First-principles data

PBEsol on HSE06 geometries gives a vacancy–hydrogen defect pair (V_N–H_i) in beta-Si3N4 (charge -1, spin 1/2, on the N site with 3 Si at a mean 1.74 Å, about C1 symmetry, nucleus: Si with 4 N at 1.73 to 1.74 Å, 3.08 Å from the atom with the most spin) (remark: this charge is never the stable one; the isotropic part lacks core polarization) an isotropic hyperfine constant a(²⁹Si) of -52.8 MHz and a ²⁹Si anisotropic hyperfine parameter b (with A∥ = a + 2b) of -2.85 MHz.
DFT-r2SCAN gives fluorine at an interstitial site in monoclinic HfO2 (total magnetic moment 2 μB for q = +1 and 1 μB for q = 0, metastable configuration at q = 0) (remark: the same atoms are lower as another defect; one charge would lose its carrier to a band; such energies were too low in their lab check) a classical (Franck-Condon) emission energy for radiative electron capture at charge +1 of 3.45 eV.
r2SCAN on r2SCAN+rVV10 geometries predicts that a C atom (bonded to H, O and 2 C) of intact adsorbed AlMe2(OiPr) on dried amorphous SiO2, with strained, exposed Si and 1.4 free OH per nm² (coverage 0.69 per nm²) (remark: one small patch, and a learned potential made the glass; the surface is metastable, as it has a lower form; at best metastable, as a reacted form is lower) has an atoms-in-molecules (AIM) charge on C in the ground state of 0.38 e, a Bader atomic charge q(C) in the core-hole final state, hole charge counted of -0.61 e and a Bader electrons gained by the adsorbate upon core-hole creation (overestimates the charge transfer) of 0.11.
HSE06 ΔSCF on r2SCAN+rVV10 geometries gives an N atom (bonded to 2 H and C, and to Zn of the surface; donating 2 H bonds to O) of intact adsorbed aniline on hydroxylated wurtzite ZnO(0001) surface with 5.6 OH per nm² in bridge sites (surface coverage 0.92 nm⁻²) (remark: the slab has an unscreened polarization field; the slab's own field lowers the top's lines by roughly 0.2 eV against the substrate's; a bond of the surface opens) a BE(N 1s) relative to E_vac of the surface prior to adsorption (single-line experimental calibration) of 403.16 eV.
DFT-r2SCAN predicts that S at the Σ5 (001) twist grain boundary in fcc Cu (substituting for Cu, 1.56 solute atoms per nm²) (remark: the solute changed the boundary's structure) has a minimum S-Cu internuclear distance of 2.31 angstrom, a Bader partial charge on the S solute of -0.81 e and an additional expansion perpendicular to the boundary plane vs. the clean boundary of 0.04 angstrom.
DFT-HSE06 predicts that an adatom of N on free-standing monolayer 2H-MoTe2 (remark: the same atoms are lower as another defect; such sites, shapes and spins missed their lab check) has a net spin polarization N_↑ − N_↓ in the +2 charge state of 1 Bohr magnetons, a nearest-neighbour N–Mo distance in charge state +2 of 2.05 angstrom, a perpendicular height of the N atom above the sheet's outermost atomic plane for q = +2 of 0.09 angstrom, a N Bader charge, charge state +2 of -1.35 e, a net spin polarization N_↑ − N_↓ in the +1 charge state of 2 Bohr magnetons and a nearest-neighbour N–Mo distance in charge state +1 of 2.08 angstrom.
DLPNO-CCSD(T)/CBS//B3LYP-D4 plus ωB97M-V/SMD solvation predicts that Si–C bond hydrolysis of the low-k SiCOH model cluster SiF3-CH3 in liquid water (associative mechanism, in pure water, 2 extra water molecules treated explicitly) (remark: this method missed its lab check) has a largest free energy barrier at 25 °C measured from the reactants or any preceding minimum of 173.1 kJ/mol and a decadic logarithm of the Eyring–Polanyi rate per bond in s⁻¹ at 25 °C in neat water of -17.5.
r2SCAN on r2SCAN+rVV10 geometries gives a Cl atom (bonded to Zr; accepting an H bond from O; one of 4 alike) of intact adsorbed ZrCl4 on (111) surface of TiN with a full oxygen overlayer where the next nitrogen layer would lie and hydrogen on every third oxygen atom (surface coverage 1.08 nm⁻²) (remark: an idealized termination) an atoms-in-molecules (AIM) charge on Cl in the ground state of -0.63 e, a Bader atomic charge q(Cl) in the core-hole final state, hole charge counted of 0.03 e, a Bader electrons gained by the adsorbate upon core-hole creation (overestimates the charge transfer) of 0.50 and a full span of initial-state Cl 2p3/2 XPS shifts within the set of like atoms (highest − lowest) of 0.34 eV.
RPBE//rev-vdW-DF2 predicts that CH3CCHCCH3* on Al-terminated θ-CuAl2(001) (remark: the same calculation in rev-vdW-DF2 missed its lab check) has a formation energy with CH4(g) and H2(g) as reference states of 5.62 eV.
r2SCAN+rVV10 gives wurtzite-type AlN with magnesium substituted on 4.17% and tin on 4.17% of the cation sites (zero stress, single Al44Mg2Sn2N48 SQS, lowest-energy unconstrained switching path found, 48 f.u. reversed) (remark: not checked against measurements) an energy barrier for polarization reversal of 86.8 meV per formula unit.
ωB97M-V//ωB97X-D3(BJ) predicts that the gas-phase dissociation GaH2Ph⁺ → GaHPh + H⁺ (remark: not checked against measurements) has a D(0 K) of 8.02 eV.
DFT-r2SCAN gives a free-standing 1.34 nm diameter [110] nanowire of Nb [Im-3m] (36 atoms per repeat) (remark: magnetic here, unlike the bulk, perhaps spuriously) a mean change in bond length after relaxation, relative to the as-cut structure of -2.1 % and a maximum internuclear distance across the wire of 12.1 angstrom.
DFT-HSE06 predicts that defect complex of Al_In and H near the interface of amorphous HfO2 on amorphous In2O3 (6.7 Å into the a-In2O3 from interface 1) (remark: one site in one model; not checked against measurements) has an Eb(H) referenced to H interstitial 4.9 Å inside a-In2O3, bound > 0, EF = EV of a-In2O3 of -0.35 eV, a binding energy (positive if bound) relative to interstitial H 4.9 Å into the amorphous In2O3, Fermi level at mid-gap of amorphous In2O3 of -0.35 eV and an EB, positive when bound, relative to interstitial H 4.9 Å deep in amorphous In2O3, EF = E_CBM of amorphous In2O3 of -0.35 eV.
DFT-HSE06 predicts that an O vacancy holding one H in amorphous Ga-Zn oxide (Ga:Zn = 5:1) (EF at the CBM, chemical potentials referenced to ½O2 and ½H2) (remark: a learned potential made the glass; not checked against measurements) has a root-mean-square deviation of the formation energy from its site average, charge +1 of 0.41 eV and a root-mean-square deviation of the formation energy from its site average, charge -1 of 0.42 eV.
RPBE-D3//r2SCAN+rVV10 predicts that HfCp2Me2 adsorbed on Si(100)-(2×1), with one Cl on each dimer atom (0.85 intact molecules per nm²) (remark: not checked against measurements; at best metastable, as a reacted form is lower in r2SCAN+rVV10) has an Ead (negative values indicate attraction to the surface) of -0.47 eV.
a collision-limit estimate on CCSD(T)//PBE0-D3(BJ) gives the gas-phase reaction [AlCl2(SH)]2 → 2 AlCl2(SH) (remark: not checked against measurements) a log10(k∞,max/s⁻¹) at 200 °C of 2.2, a log10(k∞,max/s⁻¹) at 300 °C of 5.4 and a log10(k∞,max/s⁻¹) at 400 °C of 7.6.
r2SCAN-D4//PBE0-D3(BJ) predicts that the gas-phase reaction Ba(NEt2)2 → Ba(NHEt)(NEt2) + C2H4 (remark: not checked against measurements) has a ΔrH(298 K) of 86.0 kJ/mol.
DD-r2SCAN predicts that an indium-site vacancy in c-In2O3 (indium site having 6 oxygen neighbours, mean distance 2.19 Å, excess of spin-up over spin-down worth 0 μB at charge -1 and 1 μB at charge -2, charge -1 relaxed to a metastable form) (remark: one charge is never the lowest (negative U); a lower electronic state was found) has a configuration coordinate displacement ΔQ for the -1/-2 transition of 2.30 amu^½ Å and a maximum atomic displacement between charge states -1 and -2 of 0.09 angstrom.
r2SCAN+rVV10//rev-vdW-DF2 gives the elementary step Al(CH3)3* → Al(CH3)2* + CH3* over the Al/Sc termination of Al3Sc(111) after deposition of 16.4 Al atoms per nm² (A = 1.16 nm²) (remark: the same calculation in rev-vdW-DF2 missed its lab check on clean surfaces' barriers; the surface itself rearranges; the layer rearranges into a lower form than its reference; an adsorbed state may be short-lived; only an estimate, as no saddle converged) a reverse Ea relative to isolated adsorbed products of 0.11 eV.
optB88-vdW//rev-vdW-DF2 gives TiF3 adsorbed on Si-terminated C49-TiSi2(021) (axes a < c < b) (remark: the same calculation in rev-vdW-DF2 missed its lab check; the surface itself rearranges) an adsorption energy, with more negative values meaning stronger binding of -2.41 eV and a formation energy E_f with respect to solid titanium and gaseous HF and H2 of -5.87 eV.
r2SCAN+rVV10//rev-vdW-DF2 predicts that the reaction CH2OH* → CH2* + OH* on Ir(211) (remark: the same calculation in rev-vdW-DF2 missed its lab check) has a forward activation barrier from the adsorbed reactant of 0.57 eV.
transition-state theory on optB88-vdW//r2SCAN+rVV10 (no better than guessing on published processes) predicts that the initial uptake of tetrakis(dimethylamido)hafnium after the inhibitor trimethoxy(phenyl)silane (100 Pa; a full layer wherever it stays) on pristine W(110) compared with an amorphous Si3N4 surface carrying 4.3 NH2 and 4.3 NH groups per nm² (precursor partial pressure 10 Pa) (remark: r2SCAN+rVV10 missed its lab check on sticking probabilities; first steps on ideal surfaces, not a film's selectivity; one patch of a glass that a learned potential made; the slab has a lower form; this approach missed its lab check on selectivity; uptake on W(110) may be too high) has a log10 of the relative uptake rate on W(110) versus Si3N4 at 150 °C of -5.8, a log10 of the relative uptake rate on W(110) versus Si3N4 at 250 °C of -5.1 and a log10 of the relative uptake rate on W(110) versus Si3N4 at 350 °C of -4.3.
scalar-relativistic CCSD(T) predicts that an isolated system of one neutral phosphorus atom and one neutral antimony atom (lowest electronic state found, relative to the separated-atom limit) (remark: not checked against measurements; less sure, as one determinant describes the pair poorly; the basis may hold a barely bound electron too tightly) has an interaction potential at an internuclear distance of 0.4 Å of 2636.5 eV.
HISS predicts that vacant O site near the boundary between non-crystalline HfO2 and non-crystalline In3GaZn2O8 (2.9 Å into the amorphous In3GaZn2O8 from interface 1, total charge 0, reaction: the O vacancy + H2 → 2 H on its cations) (remark: one path at one site in one model; the reactants have a lower arrangement; not checked against measurements) has an EIS relative to neutral site + H2(g) of 0.96 eV.